Simulation summary

## (2×2)-O/Ru(0001) (0.25 ML, hcp hollow), surface Ru atom (bonded to O and 9 Ru, and to S of the adsorbate; 1.1 Å below the adsorbate-free surface's top heavy atom; one of 3 alike) beside adsorbed atomic S, coverage 0.99 per nm²
PBEsol ΔSCF on r2SCAN+rVV10 geometries results
EB(Ru 3d5/2) (EF = 0, calibrated to one experimental line): 280.19 eV
Ru 3d5/2 chemical shift referenced to the substrate's own Ru 3d5/2 line: 0.20 eV